monoclinic strontium platinum germanide SrPt₂Ge₂ (space group P2₁/c), (302)-oriented surface | r2SCAN meta-GGA | surface energy: 0.90 J/m²
hexagonal hafnium zinc nitride Hf₂ZnN (space group P6₃/mmc), (101̄1)-oriented surface | r2SCAN meta-GGA | surface energy: 1.76 J/m²
alabandite (MnS), (100)-oriented surface | r2SCAN+rVV10 | surface energy: 0.61 J/m²
cubic potassium vanadium oxide K₃VO₄ (space group P2₁3), (110)-oriented surface | r2SCAN+U | surface energy: 0.34 J/m²
Sr3CaB8O16 (space group P2), (001) surface, another cut | r2SCAN meta-GGA | surface energy: 0.76 J/m²
orthorhombic lead thorium telluride PbThTe₃ (space group Fddd), (010)-oriented surface | r2SCAN meta-GGA | surface energy: 0.32 J/m²
ScInGa2S6 (space group P31), (10-11) surface | r2SCAN meta-GGA | surface energy: 0.47 J/m²
Te8S (space group C2), (111) surface | r2SCAN meta-GGA (remark: may be polar) | surface energy: 0.21 J/m²
tetragonal La₂O₂Te (space group I4/mmm), (001)-oriented surface | r2SCAN meta-GGA (remark: may be polar) | surface energy: 1.62 J/m²
CuAgP4 (space group Pc), (111) surface | r2SCAN meta-GGA (remark: may be polar) | surface energy: 0.64 J/m²
LaNiC (space group P42/mmc), (001) surface, no spin | r2SCAN meta-GGA | surface energy: 1.59 J/m²
B2 RuAl (space group Pm3̄m), (100)-oriented surface | r2SCAN meta-GGA | surface energy: 2.80 J/m²
tetragonal Fe-Ni-Pd compound Fe₈NiPd₃ (space group P4/mmm), (113)-oriented surface | r2SCAN meta-GGA | surface energy: 2.02 J/m²
orthorhombic copper vanadium oxide Cu₃VO₄ (space group Pmn2₁), (110)-oriented surface | r2SCAN meta-GGA | surface energy: 0.37 J/m²
Hg2Si3S8 (space group P-4), (001) surface | r2SCAN+rVV10 (remark: may be polar) | surface energy: 1.28 J/m²
LiAgTe6 (space group P1), (011) surface | r2SCAN+rVV10 | surface energy: 0.35 J/m²
orthorhombic magnesium ruthenium nitride MgRuN₂ (space group Pna2₁), (320)-oriented surface | r2SCAN meta-GGA | surface energy: 1.05 J/m²
ZrTi2 (space group P6/mmm), (20-21) surface | r2SCAN meta-GGA | surface energy: 1.85 J/m²
hexagonal ScMo₂B₄P (space group P6̄m2), (0001)-oriented surface | r2SCAN meta-GGA | surface energy: 1.91 J/m²
TlInS₂-II, (0001)-oriented surface, same orientation, cut at a different position | DFT (PBEsol) (remark: may be polar) | surface energy: 0.54 J/m²
hexagonal magnesium hafnium boride MgHfB₄ (space group P6/mmm), (0001)-oriented surface | r2SCAN meta-GGA | surface energy: 1.65 J/m²
stannite Cu₂ZnSiS₄, (001)-oriented surface | r2SCAN meta-GGA (remark: may be polar) | surface energy: 1.50 J/m²
Cs2TiTe3 (space group Cmcm), (021) surface | r2SCAN+rVV10 | surface energy: 0.30 J/m²
rhombohedral Fe-Co-Ni compound Fe₈Co₇Ni (space group R3m), (022̄1)-oriented surface | r2SCAN meta-GGA | surface energy: 2.84 J/m²
PdGa2Te4 (space group I4/m), (111) surface | r2SCAN meta-GGA (remark: may be polar) | surface energy: 0.43 J/m²
CuB6Se2 (space group Aea2), (010) surface | r2SCAN meta-GGA | surface energy: 0.07 J/m²
monoclinic (B₃P₄H₁₆)(BF₄) (space group Cm), (111)-oriented surface | r2SCAN+rVV10 | surface energy: 0.16 J/m²
hexagonal radium titanium sulfide RaTiS₃ (space group P6₃/mmc), (101̄0)-oriented surface | r2SCAN+rVV10 | surface energy: 0.48 J/m²
cubic Ba₄ZnGa₁₂Ge₄P₆ (space group I4̄3m), (321)-oriented surface | r2SCAN meta-GGA (remark: may be polar) | surface energy: 0.91 J/m²
cubic Cs₂NaP₃O₉ (space group P2₁3), (110)-oriented surface | r2SCAN meta-GGA | surface energy: 0.26 J/m²
BeSiP2 (space group I-42d), (101) surface | r2SCAN meta-GGA | surface energy: 1.29 J/m²
tetragonal tantalum boride Ta₃B₂ (space group P4/mbm), (201)-oriented surface | r2SCAN meta-GGA | surface energy: 3.26 J/m²